byströmite (MgSb2O6), (110) facet | DFT-r2SCAN | γ_surf: 1.40 J m-2
Ni3P in Pnma, No. 62, (201) facet, spin-unpolarized | r2SCAN+rVV10 | γ_surf: 2.18 J m-2
Ti2LaNaO6 in Pmc2_1, No. 26 | DFT-r2SCAN | E_f: -3.34 eV per atom
orthorhombic NbO5P in Pnma, No. 62 | DFT-r2SCAN | computed E_gap: 2.76 eV
K3Al12O4N10 in I-42m, (001) surface | r2SCAN+rVV10 | γ_surf: 0.07 J m-2
Be2CaAs2 in P-3m1, No. 164 | DFT-r2SCAN | crystallographic density Dx: 3.92 g/cm³ | cohesive energy of the solid: 3.84 eV per atom
TaAlO4 in Cmmm, No. 65 | the study of doping limits (r2SCAN, against HSE06's band edges) | p-type doping limit above the VBM: 1.72 eV | upper limit of the Fermi level under n-type doping, measured down from the CBM: -0.32 eV
AuC12F23 in P1, No. 1 | DFT-HSE06 | computed E_gap: 3.85 eV
RuZn6Mg47N36 in P-6, No. 174 | DFT-r2SCAN | magnetic moment per atom: 0.00 μB/atom
AlLiCs2As2 in Ibam, No. 72, (010) facet | r2SCAN+rVV10 | γ_surf: 0.17 J m-2
HgCuTeI in Pmma, No. 51, compare: mixture | BEEF-vdW (remark: relaxed again to a c axis 7% longer than its try's) | BEEF-vdW formation energy: -0.121 eV per atom | formation energy uncertainty from the BEEF-vdW ensemble: 0.066 eV per atom | ensemble spread of the energy of decomposition into competing phases: 15 meV atom⁻¹ | ensemble probability of stability against decomposition into its competing phases: 63 %
fluorite-type CoSi2 in Fm-3m | the RPA on formation and cohesion (on r2SCAN's orbitals) (remark: from ferromagnetic hcp Co) | random-phase-approximation (RPA) formation energy: -0.32 eV per atom; vs measured: formation enthalpy -102.9 kJ/mol